{"compound": "PNF2", "space_group": "No. 36", "method": "HSE06+D3", "arithmetic mean of the Voigt and Reuss shear moduli [GPa]": 7.82, "aggregate Young's modulus Y (VRH) [GPa]": 19.94, "isotropic Poisson ratio (VRH)": 0.275}
{"compound": "copper sulfide CuS", "space_group": "No. 216", "method": "PET-OMAD-S (machine-learned potential)", "arithmetic mean of the Voigt and Reuss shear moduli [GPa]": 14.96, "aggregate Young's modulus Y (VRH) [GPa]": 42.59, "C11 [GPa]": 101.7, "C12 [GPa]": 89.12, "C44 [GPa]": 26.31, "isotropic Poisson ratio (VRH)": 0.424}
{"compound": "Ta3Mo5", "space_group": "Im-3m", "method": "PET-OMat-S (machine-learned potential)", "arithmetic mean of the Voigt and Reuss shear moduli [GPa]": 77.15, "aggregate Young's modulus Y (VRH) [GPa]": 208.2, "C11 [GPa]": 372.1, "C12 [GPa]": 158.6, "C44 [GPa]": 61.93, "isotropic Poisson ratio (VRH)": 0.349}
{"compound": "Sb6SSe3Te5", "space_group": "No. 8", "method": "SevenNet-0+D3(BJ) (machine-learned potential)", "arithmetic mean of the Voigt and Reuss shear moduli [GPa]": 11.88, "aggregate Young's modulus Y (VRH) [GPa]": 32.48, "isotropic Poisson ratio (VRH)": 0.367}
{"compound": "scandium gallium nitride Sc5GaN6", "space_group": "No. 12", "method": "MACE-MPA-0 (machine-learned potential)", "arithmetic mean of the Voigt and Reuss shear moduli [GPa]": 133.8, "aggregate Young's modulus Y (VRH) [GPa]": 327.4, "isotropic Poisson ratio (VRH)": 0.224, "polycrystalline P-wave velocity [km s⁻¹]": 8.953, "transverse wave speed c_T in a polycrystalline solid [km s⁻¹]": 5.341, "Debye temperature Θ_D from the average sound velocity [K]": 787.4}
{"compound": "MgCdPbHgSe4", "space_group": "No. 82", "method": "GGA-PBEsol", "arithmetic mean of the Voigt and Reuss shear moduli [GPa]": 4.87, "aggregate Young's modulus Y (VRH) [GPa]": 14.10, "maximum zone-centre vibrational frequency of the computational cell [cm-1]": 259.0, "isotropic Poisson ratio (VRH)": 0.448, "polycrystalline P-wave velocity [km s⁻¹]": 2.954, "transverse wave speed c_T in a polycrystalline solid [km s⁻¹]": 0.907}
{"compound": "SrLaCa2Au4Ga4", "space_group": "No. 12", "method": "SevenNet-0 (machine-learned potential)", "arithmetic mean of the Voigt and Reuss shear moduli [GPa]": 15.97, "aggregate Young's modulus Y (VRH) [GPa]": 43.70, "maximum zone-centre vibrational frequency of the computational cell [cm-1]": 163.5, "energy relative to the composition-weighted average of SrCaAu2Ga2 and LaCaAu2Ga2 in their P-3m1 forms [meV per atom]": 0.306, "isotropic Poisson ratio (VRH)": 0.369, "polycrystalline P-wave velocity [km s⁻¹]": 3.079}
{"compound": "potassium silver antimonide K3Ag3Sb2", "space_group": "No. 166", "method": "SevenNet-0+D3(BJ) (machine-learned potential)", "arithmetic mean of the Voigt and Reuss shear moduli [GPa]": 8.59, "aggregate Young's modulus Y (VRH) [GPa]": 22.91, "C11 [GPa]": 37.77, "C12 [GPa]": 15.74, "C13 [GPa]": 15.07, "C33 [GPa]": 39.76}
{"compound": "La2Pt3PdSn2 intermetallic", "space_group": "No. 156", "method": "MACE-MPA-0 (machine-learned potential)", "arithmetic mean of the Voigt and Reuss shear moduli [GPa]": 38.99, "aggregate Young's modulus Y (VRH) [GPa]": 102.2, "C11 [GPa]": 165.2, "C12 [GPa]": 89.15, "C13 [GPa]": 53.92, "C33 [GPa]": 114.7}
{"compound": "Mg2Pb2TeSSe2", "space_group": "No. 2", "method": "SevenNet-l3i5 (machine-learned potential)", "arithmetic mean of the Voigt and Reuss shear moduli [GPa]": 20.91, "aggregate Young's modulus Y (VRH) [GPa]": 54.33, "maximum zone-centre vibrational frequency of the computational cell [cm-1]": 235.8, "energy relative to the composition-weighted average of MgPbSSe and MgPbTeSe in their C2/m forms [meV per atom]": 19.56, "isotropic Poisson ratio (VRH)": 0.299, "polycrystalline P-wave velocity [km s⁻¹]": 3.432}
{"compound": "YLu3As2SbBi", "space_group": "No. 6", "method": "PET-OMat-S (machine-learned potential)", "arithmetic mean of the Voigt and Reuss shear moduli [GPa]": 39.01, "aggregate Young's modulus Y (VRH) [GPa]": 98.05, "maximum zone-centre vibrational frequency of the computational cell [cm-1]": 180.3, "energy relative to the composition-weighted average of Lu4As2SbBi and Y4As2SbBi in their P2/m forms [meV per atom]": 1.796, "isotropic Poisson ratio (VRH)": 0.257, "polycrystalline P-wave velocity [km s⁻¹]": 3.727}
{"compound": "RbNaCuSb", "space_group": "P21/m", "method": "r²SCAN", "arithmetic mean of the Voigt and Reuss shear moduli [GPa]": 11.41, "aggregate Young's modulus Y (VRH) [GPa]": 29.60, "isotropic Poisson ratio (VRH)": 0.297, "polycrystalline P-wave velocity [km s⁻¹]": 3.079, "transverse wave speed c_T in a polycrystalline solid [km s⁻¹]": 1.655, "Debye temperature Θ_D from the average sound velocity [K]": 178.5}
{"compound": "Ti2ZrNi4Si4", "space_group": "Immm", "method": "GGA-PBEsol", "arithmetic mean of the Voigt and Reuss shear moduli [GPa]": 114.3, "aggregate Young's modulus Y (VRH) [GPa]": 285.2, "maximum zone-centre vibrational frequency of the computational cell [cm-1]": 448.3, "isotropic Poisson ratio (VRH)": 0.248, "polycrystalline P-wave velocity [km s⁻¹]": 7.421, "transverse wave speed c_T in a polycrystalline solid [km s⁻¹]": 4.296}
{"compound": "titanium manganese oxide TiMn2O6", "space_group": "No. 162", "method": "MACE-MPA-0 (machine-learned potential)", "remark": "not the ground state", "arithmetic mean of the Voigt and Reuss shear moduli [GPa]": 97.83, "aggregate Young's modulus Y (VRH) [GPa]": 250.1, "C11 [GPa]": 326.3, "C12 [GPa]": 125.5, "C13 [GPa]": 134.1, "C33 [GPa]": 258.9}
{"compound": "Co3Pt4Cu intermetallic", "space_group": "No. 123", "method": "EAM (force field)", "arithmetic mean of the Voigt and Reuss shear moduli [GPa]": 63.18, "aggregate Young's modulus Y (VRH) [GPa]": 173.3, "C11 [GPa]": 328.5, "C12 [GPa]": 156.4, "C13 [GPa]": 202.0, "C33 [GPa]": 249.9}
{"compound": "K4ZnAsP", "space_group": "No. 160", "method": "GGA-PBEsol", "arithmetic mean of the Voigt and Reuss shear moduli [GPa]": 8.32, "aggregate Young's modulus Y (VRH) [GPa]": 21.53, "maximum zone-centre vibrational frequency of the computational cell [cm-1]": 393.6, "energy relative to the composition-weighted average of K4ZnP2 and K4ZnAs2 in their R-3m forms [meV per atom]": 0.867, "isotropic Poisson ratio (VRH)": 0.294, "polycrystalline P-wave velocity [km s⁻¹]": 3.554}
{"compound": "barium strontium calcium oxide Ba3Sr2CaO6", "space_group": "No. 189", "method": "SevenNet-0 (machine-learned potential)", "arithmetic mean of the Voigt and Reuss shear moduli [GPa]": 30.45, "aggregate Young's modulus Y (VRH) [GPa]": 80.07, "maximum zone-centre vibrational frequency of the computational cell [cm-1]": 415.4, "energy relative to the composition-weighted average of BaSrO2 and BaCaO2 in their P-6m2 forms [meV per atom]": 1.466, "isotropic Poisson ratio (VRH)": 0.315, "polycrystalline P-wave velocity [km s⁻¹]": 4.629}
{"compound": "bismuth gallium oxide Bi3GaO6", "space_group": "No. 14", "method": "GGA-PBEsol", "arithmetic mean of the Voigt and Reuss shear moduli [GPa]": 49.18, "aggregate Young's modulus Y (VRH) [GPa]": 130.8, "isotropic Poisson ratio (VRH)": 0.330, "polycrystalline P-wave velocity [km s⁻¹]": 4.508, "transverse wave speed c_T in a polycrystalline solid [km s⁻¹]": 2.271}
{"compound": "ZrGeO4", "space_group": "P4/nbm", "method": "HISS", "arithmetic mean of the Voigt and Reuss shear moduli [GPa]": 105.4, "aggregate Young's modulus Y (VRH) [GPa]": 278.4, "maximum zone-centre vibrational frequency of the computational cell [cm-1]": 843.1, "isotropic Poisson ratio (VRH)": 0.321, "polycrystalline P-wave velocity [km s⁻¹]": 8.014, "transverse wave speed c_T in a polycrystalline solid [km s⁻¹]": 4.115}
{"compound": "Co2CuAgAl4 intermetallic", "space_group": "No. 21", "method": "MACE-MPA-0 (machine-learned potential)", "arithmetic mean of the Voigt and Reuss shear moduli [GPa]": 62.18, "aggregate Young's modulus Y (VRH) [GPa]": 163.5, "maximum zone-centre vibrational frequency of the computational cell [cm-1]": 439.9, "energy relative to the composition-weighted average of CoCuAl2 and CoAgAl2 in their Cmme forms [meV per atom]": 10.18, "isotropic Poisson ratio (VRH)": 0.314, "polycrystalline P-wave velocity [km s⁻¹]": 6.059}
{"compound": "Ti2TaRu3 intermetallic", "space_group": "No. 65", "method": "PET-OMat-S (machine-learned potential)", "arithmetic mean of the Voigt and Reuss shear moduli [GPa]": 92.75, "aggregate Young's modulus Y (VRH) [GPa]": 243.8, "isotropic Poisson ratio (VRH)": 0.314, "polycrystalline P-wave velocity [km s⁻¹]": 5.672, "transverse wave speed c_T in a polycrystalline solid [km s⁻¹]": 2.953, "Debye temperature Θ_D from the average sound velocity [K]": 398.1}
{"compound": "TaW2", "space_group": "P21/m", "method": "PET-OMAD-S (machine-learned potential)", "arithmetic mean of the Voigt and Reuss shear moduli [GPa]": 93.68, "aggregate Young's modulus Y (VRH) [GPa]": 250.1, "isotropic Poisson ratio (VRH)": 0.335, "polycrystalline P-wave velocity [km s⁻¹]": 4.496, "transverse wave speed c_T in a polycrystalline solid [km s⁻¹]": 2.241, "Debye temperature Θ_D from the average sound velocity [K]": 295.4}
{"compound": "Ru9Ir intermetallic", "space_group": "No. 187", "method": "GGA-PBEsol", "arithmetic mean of the Voigt and Reuss shear moduli [GPa]": 211.8, "aggregate Young's modulus Y (VRH) [GPa]": 529.5, "C11 [GPa]": 632.8, "C12 [GPa]": 207.0, "C13 [GPa]": 196.7, "C33 [GPa]": 708.2}
{"compound": "Sc2O2ClBr", "space_group": "No. 25", "method": "SevenNet-0+D3(BJ) (machine-learned potential)", "arithmetic mean of the Voigt and Reuss shear moduli [GPa]": 21.86, "aggregate Young's modulus Y (VRH) [GPa]": 54.37, "isotropic Poisson ratio (VRH)": 0.243}